{"formula": "gaseous InBr3(C2H4)⁺", "case": "doublet, cation of: tribromo(ethylene)indium", "xc": "ωB97X-D3(BJ)", "minimum center–ligand bond length r(In–Br) [Å]": 2.381, "maximum In–Br distance (central atom to ligand) [Å]": 2.522, "minimum center–ligand bond length r(In–C) [Å]": 2.558, "maximum In–C distance (central atom to ligand) [Å]": 2.570, "smallest bromine–indium–bromine angle [deg]": 71, "largest bromine–indium–bromine bond angle [deg]": 132}
{"formula": "gaseous InBr3⁺", "case": "doublet, cation of: indium tribromide", "xc": "ωB97X-D3(BJ)", "minimum center–ligand bond length r(In–Br) [Å]": 2.346, "maximum In–Br distance (central atom to ligand) [Å]": 2.484, "smallest bromine–indium–bromine angle [deg]": 73, "largest bromine–indium–bromine bond angle [deg]": 144}